We ran DFT-LDA on cubic Ti2PdAg (space group #225) and found that its density of states within about 0.2 eV of the Fermi energy is 1.551 states/eV per atom, its mean Fermi speed is 2.433 10⁵ m/s and its highest spin moment of any atom is 0.000 μB. We ran r²SCAN+D3(BJ) on monoclinic Hf2PtSe3STe2 (space group #8) and found that its cell parameter a is 19.01 Å, its lattice constant b is 3.796 Å, its c-axis length is 6.305 Å, its ρ_calc is 7.862 g/cm^3, its mean NN distance is 2.579 Å and its lattice angle β of the conventional cell is 91.92 deg. When tetragonal Ta2Pt (space group #140) is calculated with EAM (force field) (remark: without LO-TO splitting), the highest phonon wavenumber at q = 0 (without LO–TO splitting) is 189 cm-1. We ran rVV10 on trigonal Sn2Sc2Se5 (space group #164) and found that its volume is 27 Å^3/atom. When LiGeNO (space group Pmmn) is calculated with DFT-LDA, the one-third of the trace of the high-frequency dielectric tensor is 5.146 and the orientationally averaged refractive index in the long-wavelength limit is 2.269. When cubic Na2PdH6 (space group #225) (+2% uniaxial strain along [001]) is calculated with optB88-vdW, the calculated Eg (direct) is 3.667 eV. When tetragonal LuTi2Ga4 (space group #139) (+1.2% uniaxial strain along [001]) is calculated with HSE12+SOC, the density of states within about 0.2 eV of the Fermi energy is 0.420 states/eV per atom, the E_strained − E_unstrained is 1.402 meV per atom and the uniaxial stress (+ tensile, − compressive) is 1.555 GPa. When monoclinic TiMnAu4 (space group #12) is calculated with GGA-PBEsol, the E_form is -0.3 eV/atom. When orthorhombic SnO2 (space group #72) (at 6 GPa) is calculated with HSE06+D3, the cell parameter a is 5.078 Å, the lattice constant b is 5.476 Å, the c-axis length is 5.637 Å, the ρ_calc is 6.386 g/cm^3, the mean NN distance is 1.977 Å and the average nearest-neighbor distance at the 4-coordinate Sn site is 1.977 Å. Measurements on SnO2 (cassiterite, P42/mnm) at ambient pressure find a density of 6.95 g/cm³ (single crystal). When B11 TiCu (+1.5% shear strain between [100] and [001]) is calculated with HSE, the density of states within about 0.2 eV of the Fermi energy is 0.435 states/eV per atom, the mean Fermi speed is 4.781 10⁵ m/s, the E_strained − E_unstrained is 0.802 meV per atom and the shearing stress (τ) is 1.185 GPa. When tetragonal Na2TeO4 (space group #139) is calculated with r²SCAN, the lowest q = 0 optical phonon frequency ν_opt (minus sign if imaginary) is 62.53 cm-1, the one-third of the trace of the high-frequency dielectric tensor is 3.124, the orientationally averaged refractive index in the long-wavelength limit is 1.768 and the optical birefringence (extraordinary minus ordinary) is -0.108. We ran optPBE-vdW on Na2YScSe2S2 (space group P2/m) and found that its S-wave velocity of the polycrystalline material is 2.923 km/s and its θD^el is 337.8 K.